Task: estimate the r2SCAN+rVV10 result for the (111) surface of L12 MnPt3 [Pm-3m] (11.2 Å film) (remark: doubtful).
Answer: density of states within about 0.2 eV of the Fermi energy 0.728 states/eV per atom

Q: What does PBEsol give for Al2Ga2Sb3Bi [Pmm2]?
A: The density ρ is 5.378 g/cc, the mean nearest-neighbour distance is 2.668 Å, the cell parameter a is 4.381 Å, the unit cell dimension b is 8.771 Å, the length of lattice vector c is 6.168 Å and the average distance from Ga to its 4 nearest neighbors is 2.675 Å.

Q: What does rigid-ion Morse (force field) give for the ScZnAlO4(11-20) surface [R3m] (film thickness 4.9 Å)?
A: The surface energy γ is 1.00 J m-2.

Q: What does optB88-vdW give for the 3C-SiC(110) surface [F-43m] (4.6-Å-thick slab passivated with hydrogen)?
A: The valence band maximum below the vacuum level is 5.49 eV.

Task: estimate the PBE result for a slab model of the (001) surface of ZrO2 (t ≈ 14 Å, outermost O atoms replaced with S).
Answer: EA 4.63 eV

Q: What does PBEsol give for the (010) surface of HfTiO4 [P21/m] (3.6 Å film) (remark: doubtful: it includes the strain energy of another functional's geometry)?
A: The surface energy γ is 0.69 J m-2.

Task: estimate the LDA result for VAsBr [P3m1].
Answer: density of states within about 0.2 eV of the Fermi energy 1.021 states/eV per atom, average electron speed at the Fermi level 2.289 10⁵ m/s, largest local spin magnetic moment μ_spin 0.000 μ_B and spin polarization near E_F 17.57 %

Task: estimate the PBEsol result for the rock-salt NaBr(110) surface (film thickness 6.3 Å).
Answer: valence band maximum below the vacuum level 5.77 eV

Q: What does PET-MAD-S 1.6 (machine-learned potential) give for WTi3C4 [R-3m]?
A: The V/N is 10.2 Å³/atom.

Task: estimate the PBE+D3(BJ) result for MgNSe3 [R-3].
Answer: cell parameter a 5.974 Å, length of lattice vector c 19.15 Å, density ρ 4.634 g/cc, mean nearest-neighbour distance 2.045 Å and mean spacing of neighbouring layers 6.382 Å

Q: What does HSE06@PBE give for Se_N (site 2 of 6) in AlB5N6 [Cm] (1-in-18 replacement)?
A: The theoretical maximum bandgap in the neighbourhood of the Fermi energy is 1.656 eV, the theoretical HOMO-LUMO gap is 1.656 eV, the net spin magnetic moment per cell is 1 μ_B and the largest local spin magnetic moment μ_spin is 0.115 μ_B.

Q: What does r2SCAN give for Pb substituting for In (site 3 of 3) in La2CoIn8 [P4/mmm] (6.25% Pb)?
A: The cell parameter a is 4.689 Å, the length of lattice vector c is 12.47 Å, the avg. dopant–NN distance (12 neighbors) is 3.370 Å and the relative change in volume per atom is 0.675 %.

Task: estimate the PBE result for the TiNb(110) surface [I41/amd] (film thickness 9.1 Å).
Answer: density of states within about 0.2 eV of the Fermi energy 1.545 states/eV per atom

Q: What does rSCAN give for the TiNbC2(11-20) surface [R-3m] (film thickness 6.2 Å)?
A: The workfunction is 3.96 eV.

Q: What does PBEsol give for BeTi [R-3m]?
A: The V/N is 12.3 Å³/atom.

Task: estimate the PBE+D3(BJ) result for the InGaAlAs3(11-20) surface [P3m1] (film thickness 8.3 Å).
Answer: EA 3.92 eV

Task: estimate the LDA result for V_Sc^{0} (site 2 of 2) in Sc2PbSnO6 [R3] (30-atom supercell).
Answer: net spin magnetic moment per cell 0.985 μ_B and largest local spin magnetic moment μ_spin 0.318 μ_B

Task: estimate the PBE0@PBE result for the GaAl2P3(11-20) surface [P3m1] (film thickness 5.8 Å).
Answer: EA 4.65 eV

Q: What does PBE+D3(BJ) give for an ultrathin sheet of VSnSe4 [P2/m] (1-layer-thick film)?
A: The cleaving energy is 0.48 J m-2.

Q: What does PBEsol give for V_Zn^{0} (site 2 of 3) in BeZn3S3Se [P3m1] (32-atom supercell)?
A: The mean radial displacement of the defect's first coordination shell (positive outward) is -0.102 Å and the largest atomic shift in the host crystal is 0.127 Å.

Q: What does r2SCAN0 give for Pb2ZrTiO6 [P4mm]?
A: The theoretical bandgap is 4.74 eV.

Q: What does PBE+U give for a sheet of GeCrTe3?
A: The largest local spin magnetic moment μ_spin is 3.414 μ_B.

Task: estimate the PBEsol result for Ta4Cr3WN8 [P-6m2].
Answer: magnetic moment 0.18 Bohr magnetons per atom

Q: What does PBE give for α-Li2O?
A: The cell parameter a is 4.626 Å, the density ρ is 2.005 g/cc, the mean nearest-neighbour distance is 2.003 Å and the average distance from Li to its 4 nearest neighbors is 2.003 Å.
Experiment gives it a = 4.628 Å (antifluorite) and a density of 2.023 g/cm³.